formula & symmetry & case & functional & remark & result \\
\hline
diamond cubic Si & Fd-3m & Au on Si's site next to interstitial F, charge 0, spin 1, about Cs symmetry & HSE06 & the ground state is unsure & spin population summed over all Au atoms 0.27 electrons; spin population summed over all F atoms 0.03 electrons; spin population summed over all Si atoms 1.71 electrons \\
monoclinic HfO$_{2}$ & - & Au-on-Hf substitution, charge +2, spin 1/2, about C1 symmetry & HSE06 & - & spin population summed over all Au atoms 0.00 electrons; spin population summed over all Hf atoms -0.03 electrons; spin population summed over all O atoms 1.03 electrons \\